Crystal & Symmetry & Functional & Result \\
\hline
YMnCo & Imma & DFT (r2SCAN) & interband ε2 (3 eV) 13; interband ε2 (5 eV) 6.3 \\
Na2Ce2US6 & C2/m & r²SCAN+rVV10 & electron density of states mass 3.3 m_e; effective density of conduction states at 300 K 1.5e+20 per cm³; distance to the next conduction band of its spin 0.11 eV; distance to the conduction bottom of the other spin 0.65 eV; hole mass 43 m_e; hole density of states mass 14 m_e \\
Fr2CuO2 & I4/mmm & r²SCAN+rVV10 & electrons per atom (filled shells, Cu 3d) 9.3; band centre from the Fermi level (filled shells, Cu 3d) -2.91 eV; electrons per atom (filled shells, O 2p) 5.2; band centre from the Fermi level (filled shells, O 2p) -2.52 eV \\
neptunium trioxide (NpO3) & I4/mcm & DFT (r2SCAN) & nearest neighbours (Np–O) 1.87 Å \\